Computed values

formula  space group  system  method  result  experiment
ZrTa2N  P4/nmm  -  r²SCAN  density 12.61 g/cm³; energy above competing phases 36 meV/atom; cohesive energy 7.51 eV/atom; states at Fermi level 0.62 per eV per atom  -
1T-NbTe2  P-3m1  -  vdW-DF3-opt2  density 7.33 g/cm³; energy above competing phases 42 meV/atom; states at Fermi level 0.73 per eV per atom  NbTe2 (C2/m): density 7.6 g/cm³
Mn2ZrSe6  P-3m1  -  r²SCAN+rVV10  density 5.53 g/cm³; energy above competing phases 27 meV/atom; cohesive energy 4.20 eV/atom; states at Fermi level 0.21 per eV per atom  -
Hf4C3O  Pm  spin-restricted  r²SCAN  density 12.89 g/cm³; cohesive energy 7.98 eV/atom; states at Fermi level 0.206 per eV per atom  -
Ag2HgGeTe2Se2  C2  -  r²SCAN+rVV10  density 6.61 g/cm³; energy above competing phases 32 meV/atom; cohesive energy 2.85 eV/atom  -
Cu2CdSiTe2S2  C2  -  r²SCAN  density 5.25 g/cm³; energy above competing phases 58 meV/atom; cohesive energy 3.40 eV/atom  -
CrSe2  P-3m1  -  rev-vdW-DF2  density 5.85 g/cm³; energy above competing phases 29 meV/atom; states at Fermi level 0.57 per eV per atom  -
TiSi26C27  F-43m  -  r²SCANh  density 3.27 g/cm³; energy above competing phases 45 meV/atom  -
Na3Co(CO3)(PO4)  P2_1/m  -  r²SCAN+U  density 3.14 g/cm³; energy above competing phases -19 meV/atom  -
ZrNbGa  P6_3/mmc  -  r²SCAN  density 7.67 g/cm³; energy above competing phases 60 meV/atom; cohesive energy 5.44 eV/atom; states at Fermi level 0.42 per eV per atom  -
polarite (Pd2PbBi)  -  -  r²SCAN  density 12.34 g/cm³; energy above competing phases 16 meV/atom; cohesive energy 3.60 eV/atom; states at Fermi level 0.36 per eV per atom  -
Sc2ZnN  Cmcm  -  r²SCAN  density 4.67 g/cm³; energy above competing phases 56 meV/atom; cohesive energy 4.82 eV/atom; states at Fermi level 0.44 per eV per atom  -
ordered GdMg1.5Cd0.5  P6_3/mmc  -  r²SCAN  density 5.41 g/cm³; energy above competing phases 2 meV/atom; cohesive energy 2.57 eV/atom; states at Fermi level 0.94 per eV per atom  -
AgTi8O12(SO4)7  P1  -  r²SCAN  density 3.01 g/cm³; energy above competing phases 113 meV/atom; cohesive energy 5.14 eV/atom  -
Ca5Pd2Bi  I4/mcm  -  r²SCAN  density 4.52 g/cm³; energy above competing phases 18 meV/atom; cohesive energy 3.34 eV/atom; states at Fermi level 0.52 per eV per atom  -
TlMo3Se3  P6_3/m  -  r²SCAN  density 7.45 g/cm³; energy above competing phases -62 meV/atom; cohesive energy 4.38 eV/atom  -
Ga7AlP8  F-43m  -  r²SCAN  density 3.90 g/cm³; energy above competing phases 2 meV/atom; cohesive energy 3.71 eV/atom  -
InVO4-I  -  -  PBEsol  density 4.60 g/cm³; energy above competing phases 22 meV/atom  InVO4 (phase not stated): density 4.61 g/cm³ (crystalline phase)
Mo3Ni3C  Fd-3m  -  revTPSS  density 9.62 g/cm³; states at Fermi level 1.23 per eV per atom  -
HgGa4Sb4Te  R3m  -  r²SCAN  density 6.05 g/cm³; energy above competing phases 7 meV/atom; cohesive energy 2.64 eV/atom  -
CuGaSnS4  I-4  -  r²SCAN  density 4.10 g/cm³; energy above competing phases 32 meV/atom; cohesive energy 3.70 eV/atom  -
Sc2GaTe  Cmcm  -  PBEsol  density 5.49 g/cm³; energy above competing phases -4 meV/atom; states at Fermi level 0.75 per eV per atom  -
CsAsSe3  P2_1  -  r²SCAN+rVV10  density 4.44 g/cm³; energy above competing phases -8 meV/atom; cohesive energy 3.01 eV/atom  -
InCr(BO3)2  R-3  -  r²SCAN+U+rVV10  density 4.98 g/cm³; energy above competing phases -1 meV/atom  -
NiPdTe  Pnma  -  PBEsol  density 10.01 g/cm³; energy above competing phases 1 meV/atom; states at Fermi level 0.48 per eV per atom  -
YInS2  R-3m  -  r²SCAN+rVV10  density 4.39 g/cm³; energy above competing phases 65 meV/atom; cohesive energy 4.91 eV/atom  -
CaCu2Si  Pnma  -  r²SCAN  density 4.89 g/cm³; energy above competing phases 41 meV/atom; cohesive energy 3.94 eV/atom; states at Fermi level 0.28 per eV per atom  -
Mn3TeO6  R-3  -  r²SCAN+U  density 5.28 g/cm³; energy above competing phases 9 meV/atom  density 5.31 g/cm³ (Mg3TeO6 type, X-ray density)
V6FeSi  Pm-3  -  r²SCAN  density 6.42 g/cm³; energy above competing phases 17 meV/atom; cohesive energy 4.95 eV/atom; states at Fermi level 0.87 per eV per atom  -
ilmenite-type MgGeO3  R-3  -  r²SCAN  density 4.96 g/cm³; energy above competing phases 9 meV/atom; cohesive energy 5.16 eV/atom  density 4.97 g/cm³ (ilmenite)
Sb4AsTe7  P-3m1  -  r²SCAN+D4  density 6.35 g/cm³; energy above competing phases 48 meV/atom; states at Fermi level 0.40 per eV per atom  -
TaMoReS6  P1  -  r²SCAN+rVV10  density 6.61 g/cm³; energy above competing phases -33 meV/atom; cohesive energy 5.55 eV/atom  -